Computed values

LDA gives the (101) surface of Ag3Cu7 in P4/mmm (11.2 Å film) (remark: doubtful) a density of electronic states g(E) within roughly 0.2 eV on either side of the Fermi level of 0.271 states/eV per atom. PBEsol gives a neutral missing F atom (v_F) in trigonal lithium strontium zinc fluoride LiSrZnF6 in P312, No. 149 (27-atom cell) a density of electronic states g(E) within roughly 0.4 eV on either side of the Fermi level of 0.564 states/eV per atom. mBEEF gives Na substituting for Hf in HfGeO4 in C2/c (1 in 4) (remark: doubtful: it includes the strain energy of another functional's geometry) a substitutional energy of 12.04 eV. mTASK predicts that 2H-tungsten(IV) telluride has a calculated widest DOS gap near the Fermi level EF of 1.140 eV and a calculated energy of the lowest unoccupied state relative to the highest occupied state of 1.140 eV. Experiment gives WTe2 (1T') a band gap of 0.06 eV (monolayer, film, epitaxial, approximate, spin-orbit gap, STS and ARPES). r2SCAN gives the (010) surface of Au3O4 in P21/c (13.6 Å film) an avg. NN distance rNN of 1.998 Å, a distance between the top and bottom atomic planes of the slab of 12.22 Å and a min. internuclear distance of 1.956 Å. SevenNet-0 (machine-learned potential) gives a S atom occupying an O lattice site (S_O) (next to 2 Ti) in trigonal strontium niobium titanium oxide Sr3NbTi2O9 in P-3m1, No. 164 (1 in 27) a substitutional energy of 3.35 eV. r2SCAN predicts that the (111) cubic scandium rhodium boride Sc2Rh6B surface in Fm-3m, No. 225 (13.7 Å film) has a density of electronic states g(E) within roughly 0.2 eV on either side of the Fermi level of 0.822 states/eV per atom. HSE06 predicts that KCaBr3 in R-3 has a calculated widest DOS gap near the Fermi level EF of 5.945 eV and a calculated energy of the lowest unoccupied state relative to the highest occupied state of 5.945 eV. r2SCAN gives the (0001) rhombohedral La-Ir compound La8Ir3 surface in R-3, No. 148 (8.1 Å film) a density of electronic states g(E) within roughly 0.2 eV on either side of the Fermi level of 0.784 states/eV per atom. PBEsol predicts that the (110) tetragonal Ti-Ag-Al compound TiAgAl2 surface in P4mm, No. 99 (10.5 Å film) has a density of electronic states g(E) within roughly 0.2 eV on either side of the Fermi level of 0.655 states/eV per atom. r2SCAN predicts that an Au atom occupying a Mg lattice site (Au_Mg) (14-fold site) in tetragonal Ba-Mg-Al compound BaMg6Al2 in P4/mmm, No. 123 (4.17% Au) has an a-axis lattice constant of 4.775 Å, a c-axis length of 9.796 Å, an average distance from the dopant site to its 14 nearest neighbors of 3.196 Å and a ΔV/V (per-atom volumes) of -1.548 %. PET-MAD-S 1.6 (machine-learned potential) gives the (010) surface of WAlO4 in P21/c (4.5 Å film) a γ_surf of 1.11 J m-2. PET-OMAD-S (machine-learned potential) gives an Au atom occupying a Pt lattice site (Au_Pt) (next to 12 Pt) in rhombohedral Ru-Pt compound Ru2Pt3 in R-3m, No. 166 (1 in 21) a substitutional energy of 0.33 eV. HSE06 predicts that the (010) monoclinic ordered Ga0.2Al0.8P0.8As0.2 surface in Cm, No. 8 (7.8 Å film) has a calculated lowest direct bandgap of 2.252 eV. PET-MAD-S 1.6 (machine-learned potential) gives PdCuGa in I4mm (remark: without LO-TO splitting) a top zone-centre optical mode of 199 cm⁻¹. r2SCAN gives a Cr atom occupying a Ga lattice site (Cr_Ga) in rhombohedral perovskite lanthanum gallium oxide (1 in 8) a total magnetization of the cell of 3 μ_B and a highest spin moment of any atom of 2.511 μ_B. HISS gives the (11-20) trigonal palladium platinum nickel germanide PdPt2NiGe2 surface in P3m1, No. 156 (4.0 Å film) a density of electronic states g(E) within roughly 0.2 eV on either side of the Fermi level of 0.245 states/eV per atom. r2SCAN+SOC gives Ga substituting for Sn in Mg8SiSn3 in Pm-3m (1 in 6) a substitutional energy of 0.46 eV. PET-OMat-S (machine-learned potential) predicts that a neutral missing Ru atom (v_Ru) (site 2 of 3) in tetragonal chromium ruthenium silicide CrRu5Si4 in P4/mmm, No. 123 (40-atom cell, from the pure elements) (remark: not the ground state) has a formation energy E_f of 2.10 eV. r2SCAN gives Y3AgCu2 in P4/mmm a cell volume per atom of 21.8 Å^3/atom. r2SCAN gives tetragonal molybdenum chromium palladium nitride Mo2CrPdN in P4/mmm, No. 123 (remark: doubtful) a density of electronic states g(E) within roughly 0.4 eV on either side of the Fermi level of 0.816 states/eV per atom, a spin polarization ratio near the Fermi energy of 8.27 % and a highest spin moment of any atom of 2.614 μ_B. PBEsol gives the (10-11) surface of LaAl2C2 in P-3m1 (8.2 Å film) a γ_surf of 1.43 J m-2. LDA predicts that a neutral As vacancy (next to 3 Al and 1 Ga) in GaAl3As3Sb in P3m1 (32-atom cell) (remark: doubtful: the moment doesn't fit the electron count, so bands are partly filled on this k-mesh) has a total magnetization of the cell of 0.664 μ_B and a highest spin moment of any atom of 0.049 μ_B. PBEsol predicts that a neutral Y-on-In antisite (site 1 of 4) in MgY2In9 in P4/mmm (24-atom cell) has a density of electronic states g(E) within roughly 0.4 eV on either side of the Fermi level of 0.496 states/eV per atom.